First-principles data

monoclinic Pb$_3$Si$_3$N$_8$ (space group C2) was studied in LDA, where its average DOS within approximately ±0.4 eV of the Fermi level equals 0.051 states/eV per atom. The (10-11) surface of ThCu2 (space group P6/mmm) (10.1 Å film) was studied in r2SCAN+SOC, where its computed band gap equals 0.0 eV. Within GGA-PBEsol, rhombohedral Hg$_2$SeTe(11-20) surface (space group R3m) (t$_{film}$ = 9.0 Å) is found to have a conduction band minimum below the vacuum level of 4.5 eV. monoclinic AlTi$_4$Si$_4$Ge$_3$ (space group C2) was studied in GGA-PBEsol, where its average DOS within approximately ±0.4 eV of the Fermi level equals 0.442 states/eV per atom and its ΔE$_{mix}$ vs. Fdd2 TiSiGe and Fdd2 TiAlSi equals -10.19 meV per atom. Within LDA, trigonal Ge$_5$Si$_7$ (space group P3m1) (remark: doubtful: it includes the strain energy of another functional's geometry) is found to have a heat of formation of 0.0 eV per atom. trigonal In$_2$SeS (space group P-3m1) was studied in rSCAN, where its electron band mass equals 0.13 m₀. Within PET-OMAD-S (machine-learned potential), the point defect $\mathrm{Ge_{Si}}$ in tetragonal Rh$_2$LiSi$_2$ (space group P4/mbm) (site fraction 1/12) is found to have a substitution energy E$_{sub}$ of 0.7 eV. Within GGA-PBE, O substituting for N in rock-salt HfN (space group Fm-3m) (1 in 16) is found to have a unit-cell edge length a of 4.548 Å, an average of the 6 shortest interatomic distances from the doping site of 2.374 Å and a ΔV$_{atom}$/V$_{atom}$ of 0.258 %. A neutral F interstitial in TiSn3O8 (space group C222) (36-atom cell) was studied in GGA-PBE, where its total spin magnetic moment of the cell equals 1 Bohr magnetons and its largest atomic spin magnetic moment equals 0.574 Bohr magnetons. tetragonal Pd$_2$LaGe$_2$(100) surface (space group I4/mmm) (t$_{film}$ = 8.7 Å) was studied in GGA-PBE (remark: doubtful: it includes the strain energy of another functional's geometry), where its γ$_{surf}$ equals 1.1 J/m². Within GGA-PBE, rhombohedral IrMn$_3$N (space group R-3m) (remark: not the ground state) is found to have a spin polarization near E$_F$ of 23.23 % and a largest atomic spin magnetic moment of 2.578 Bohr magnetons. Within SevenNet-l3i5 (machine-learned potential), monoclinic GeCSi$_6$ (space group Cm) is found to have a V/N of 18 Å3/atom. Within GGA-PBEsol, tetragonal CuNaSe(100) surface (space group P4/nmm) (t$_{film}$ = 6.0 Å) is found to have a conduction band minimum below the vacuum level of 3.2 eV. A sheet of Ge2AsP (space group Cm) (1 layer) was studied in PBE+D3(BJ), where its average nearest-neighbor distance equals 2.387 Å, its separation of the outermost nuclei along the surface normal equals 5.042 Å, its unit-cell edge length a equals 3.701 Å and its length of lattice vector b equals 21.54 Å. Within LDA, Cu substituting for Mn in MnS (space group R-3m) (1 in 14) (remark: doubtful: it includes the strain energy of another functional's geometry) is found to have a substitution energy E$_{sub}$ of 0.4 eV. Within HSE, rhombohedral AgCu$_3$O$_2$ (space group R-3m) (remark: doubtful: it includes the strain energy of another functional's geometry) is found to have a ΔE$_{mix}$ vs. Pn-3m Cu$_2$O and Pn-3m Ag$_2$O of -20.49 meV per atom. rhombohedral In$_4$Sc$_3$YO$_{12}$ (space group R3) was studied in GGA-PBE (remark: doubtful), where its directional harmonic mean hole mass ⟨1/m$_h$*⟩⁻¹ equals 2.018 m₀. Within r²SCAN, cubic Sr$_4$SeS$_3$ (space group Pm-3m) is found to have a directional harmonic mean hole mass ⟨1/m$_h$*⟩⁻¹ of 0.527 m₀ and a ΔE$_{mix}$ vs. Fm-3m SrSe and Fm-3m SrS of 10.95 meV per atom. Within GGA-PBE, the neutral point defect $\mathrm{Te_{Cr}}$ in rhombohedral CrAgTe$_2$ (space group R3m) (28-atom simulation cell) is found to have a mean outward displacement of first-shell atoms from the defect site of 0.190 Å and a maximum displacement of a host atom from its unrelaxed position of 0.368 Å. hexagonal In$_5$Mg(10-10) surface (space group P-62m) (t$_{film}$ = 5.0 Å) was studied in AM05 (remark: doubtful: the k-mesh, or the interpolation on it, may be too coarse), where its average DOS within approximately ±0.2 eV of the Fermi level equals 0.714 states/eV per atom. Within LDA, monoclinic BiScLi$_2$S$_4$(010) surface (space group C2/m) (t$_{film}$ = 3.8 Å) is found to have an ionization energy of 5.7 eV. tetragonal ZrHf$_3$O$_8$ (space group I-42m) was studied in GGA-PBE, where its unit-cell edge length a equals 5.087 Å, its lattice constant c equals 10.48 Å, its crystal density equals 9.238 g cm⁻³ and its average nearest-neighbor distance equals 2.064 Å. Within r²SCAN, the point defect $\mathrm{N_{O}}$ in cubic TiSr$_2$GeO$_6$ (space group Fm-3m) (site fraction 1/24) is found to have a total spin magnetic moment of the cell of 1 Bohr magnetons and a largest atomic spin magnetic moment of 0.491 Bohr magnetons. The point defect $\mathrm{Se_{As}}$ in cubic Ga$_4$As$_3$N (space group P-43m) (site fraction 1/12) was studied in GGA-PBEsol, where its substitution energy E$_{sub}$ equals -0.6 eV.